Computed values

| Formula | Space group | System | Theory | Remark | Result |
|---|---|---|---|---|---|
| PdCu6Au | P4/mmm | - | r²SCAN | - | principal component of the electric field gradient at the gold site -1.67 ×10²¹ V/m²; asymmetry parameter η of the Au EFG tensor 0.00; abs(C_Q) for Au 22.1 MHz; highest Au NQR frequency 11.1 MHz |
| LiBa2Pt | R3m | - | r2SCAN+rVV10 | - | volume per atom 36.3 Å³/atom |
| Mg2Ir5ZnB2 | P4/mbm | - | r²SCAN | - | hyperbolic window width 0.00 eV |
| Hf3O3N2 | Cm | substitutional C on the O site (C_O), at (0.17, 0, 0.87) on Wyckoff site 2a, growth optimized to form this defect | r2SCAN with HSE06 band edges | further charges may be stable | E_form (E_F at midgap) 2.82 eV |
| LiAg2PbF8 | P1 | - | r²SCAN | - | electron effective mass m_e* at 9° to [1−1−1] 2.0 mₑ; electron effective mass m_e* at 18° to [1−11] 4.5 mₑ; electron effective mass m_e* at 24° to [11−1] 25 mₑ |
| MnPd4Zn5 | P4/mmm | - | r2SCAN+SOC | - | orbital moment μ_L of Mn for spins parallel to the c axis 0.015 Bohr magnetons; orbital magnetic moment of manganese with spins along the a axis 0.006 Bohr magnetons |
| Pbca ZnSb(010) on Immm CsS(101) | - | - | r2SCAN+rVV10 with HSE06 band edges | this method missed its lab check | valence-band edge of ZnSb above that of CsS -0.02 eV; conduction-band edge of ZnSb above that of CsS -2.14 eV |
| MnGaNbO6 | P4_2nm | - | r2SCAN+U | - | root mean square atomic displacement (O, ∥ c, 298 K) 0.064 angstrom; rms thermal displacement of O atoms normal to the c axis at 298 K 0.072 angstrom |
| Hf4AgAu | P4/mmm | 197Au Mössbauer spectrum | r²SCAN | - | nuclear quadrupole splitting of Au -2.41 mm/s; principal component of the electric field gradient at the gold site -22.7 ×10²¹ V/m²; asymmetry parameter η of the Au EFG tensor 0.00 |
| Zr5Ti7O24 | Pc | substitutional vanadium on the Zr site, Wyck. 2a, frac. coords. 0 0.08 0 | r2SCAN with HSE06 band edges | further charges may be stable; Its formation energy is below zero at every Fermi level, so either the crystal takes up this defect in bulk, or a competing phase that would limit it isn't listed | ZPL energy for hole capture by the 0 charge state 2.88 eV |
| Zr4CoGe | P4/mcc | - | r²SCAN | - | mean spins by Hirshfeld partitioning (Co) 0.43 μB |
| CuFe2F8·2H2O | C2/c | - | HSE | - | calculated minimum vertical gap between the valence and conduction bands 4.85 eV |